Computed values

| Crystal | Symmetry | Theory | Equilibrium volume predicted by a machine-learned interatomic potential [Å^3/atom] | MLIP formation energy of the MLIP-relaxed structure [eV/atom] | ML-potential energy above competing phases at the potential's own optimised structure [meV atom⁻¹] |
|---|---|---|---|---|---|
| Al1 B1 Be1 O4 | P2₁ | a learned potential, which relaxed it where DFT didn't | 9.34 | -2.916 | 213 |
| Cu2 O7 Tl10 | C2/m | a learned potential, which relaxed it where DFT didn't | 25.17 | -0.534 | 92 |
| CuMnF5 | C2/c | a learned potential, which relaxed it where DFT didn't | 12.67 | -2.262 | 74 |
| Co1 S4 | Cmcm | the learned potential PET-OMATPES, at its own relaxed structure and not DFT's | 19.53 | -0.222 | 51 |
| Co1 O4 Ru1 | I4₁md | a learned potential, which relaxed it where DFT didn't | 9.44 | -1.087 | 13 |
| Cu1 Li1 S1 | P6₃/mmc | the learned potential PET-MAD, at its own relaxed structure and not DFT's | 14.67 | -0.830 | 35 |
| La3 Ni1 O6 | P2/m | the learned potential PET-OMATPES, at its own relaxed structure and not DFT's | 14.81 | -3.042 | 58 |
| As1 P2 Th2 | P4/nmm | the learned potential PET-MAD, at its own relaxed structure and not DFT's | 24.12 | -1.424 | 36 |
| Gd3 Rb1 S2 Te3 | R3m | a learned potential, which relaxed it where DFT didn't | 31.27 | -1.827 | 63 |
| Li4 Sm1 Tl3 | I2₁2₁2₁ | the learned potential PET-OMat, at its own relaxed structure and not DFT's | 21.95 | -0.237 | 61 |
| Al1 Eu2 Ni3 | P6₃/mmc | the learned potential PET-OMATPES, at its own relaxed structure and not DFT's | 16.93 | -0.274 | 43 |
| KMnPd2P2 | P-3m1 | a learned potential, which relaxed it where DFT didn't | 18.85 | -0.474 | 81 |
| C3 Li7 Nb2 | P3̄m1 | a learned potential, which relaxed it where DFT didn't | 16.01 | -0.096 | 159 |
| Ba2 Cr1 K1 Te4 | C222₁ | a learned potential, which relaxed it where DFT didn't | 35.83 | -1.216 | 188 |
| As1 Hg1 Ta2 W6 | P4/nmm | the learned potential PET-MAD, at its own relaxed structure and not DFT's | 18.12 | -0.078 | 78 |
| Ge1 Sc1 Zr1 | P6̄2m | a learned potential, which relaxed it where DFT didn't | 19.81 | -0.734 | 58 |
| Ba1 Na1 Te4 | P4/nbm | the learned potential PET-MAD, at its own relaxed structure and not DFT's | 35.92 | -0.975 | 80 |
| SrRuO2N | Pnma | a learned potential, which relaxed it where DFT didn't | 12.01 | -1.306 | 348 |
| TbPd3Ge4 | R-3m | the learned potential PET-OMat, at its own relaxed structure and not DFT's | 18.64 | -0.427 | 188 |
| F8 Mn1 Ta1 | C2 | a learned potential, which relaxed it where DFT didn't | 13.00 | -3.011 | 71 |
| barium pentafluoroaluminate | Cmcm | a learned potential, which relaxed it where DFT didn't | 15.85 | -4.069 | 38 |
| Ba1 Cr1 Se3 | P2₁/c | a learned potential, which relaxed it where DFT didn't | 27.07 | -1.292 | 36 |
| lithium orthothiostannate | I4₁/amd | a learned potential, which relaxed it where DFT didn't | 18.85 | -1.165 | 84 |
| Sn1 Y3 | Pnma | a learned potential, which relaxed it where DFT didn't | 30.47 | -0.486 | 109 |